Calculated properties

silicon (Si), C$_{\mathrm{Si}}$-C$_{\mathrm{i}}$ complex, charge 0, spin 1, about D2d symmetry, nucleus: Si with 4 Si at 2.35 Å, 3.43 Å from the atom with the most spin, mean of 8 alike
functional: PBEsol on HSE06 geometries
remark: the isotropic part lacks core polarization
²⁹Si isotropic hf coupling (A$_{xx}$ + A$_{yy}$ + A$_{zz}$)/3: -15.2 MHz
axial component b of the ²⁹Si hyperfine tensor (A∥ = a + 2b): -2.30 MHz